Calculated properties

formula  symmetry  method  remark  enthalpy of mixing ΔH_mix from the P1 end members HgGaAlS3Se and HgGaAlTe3Se [meV/atom]
triclinic Al1 Ga1 Hg1 S2 Se1 Te1  P1  r2SCAN+D3(BJ)  doubtful: it includes the strain energy of another functional's geometry  12.26